Within GGA-PBEsol, Heusler AlNbCo2 (#225) is found to have a current spin polarization (majority spin positive) of 100 %.